First-principles data

compound, symmetry, system, functional, remark, result
orthorhombic bismuth selenide, -, "Bi_Se, Wyckoff position 4c at (0.22, 0.25, 0.3)", r2SCAN+rVV10 with HSE06 band edges, further charges may be stable, 300 K emission peak width (FWHM) for capture of a VBM hole by the -1 charge state 0.27 eV
CsTmZnSe₃, "Cmcm, No. 63", Mg_Tm, r2SCAN+rVV10 with HSE06 band edges, further charges may be stable, "PL FWHM (300 K, electron capture, initial charge 0) 0.52 eV"